compound, space group, system, theory, calculated band gap Eg [eV]
SrAg2GaIn, Imm2, -, BEEF-vdW, 0.0
Ga2BP3, P3m1, -2.25% biaxial strain in the (0001) plane, TPSSh, 1.2
Ti3CuAl2, "Pm, #6", -, optB88-vdW, 0.0
L21 Co2FeAl, -, +1.5% [111] uniaxial strain, DFT (r2SCAN), 0.0
Ti3Co2Ni3, "P-62m, #189", -, r2SCAN+rVV10, 0.0
Nb2S5, "P2_1/m, #11", -, GW (G0W0@HSE06), 1.4
Ta6NiPt, "Pm-3, #200", -, HISS, 0.0
La3CuSnSe7, "P6_3, #173", -, RS-DDH, 2.2
Ti2N (dititanium nitride), "R-3m, #166", pressure: 8 GPa, hybrid DFT (HSE06), 0.0
CaPbTe2, "R-3m, #166", -, hybrid DFT (HSE06), 2.0
CaLaPt2Zn2, P-3m1, -, PBEsol+SOC, 0.0
MoO2F2 (molybdenum difluoride dioxide), "Pmc2_1, #26", -, HISS+SOC, 4.6
Nb6Cr, "C2/m, #12", +1% [100] uniaxial strain, hybrid DFT (HSE06), 0.0
SrSeO4 (strontium selenate), "I4_1/a, #88", (001)-plane biaxial strain: -0.75%, B1WC, 5.5
Sc2ZnPd, "Fm-3m, #225", -, DFT (PBEsol), 0.0
TaPtAl, "F-43m, #216", -2.4% [110] uniaxial strain, hybrid DFT (HSE06), 0.9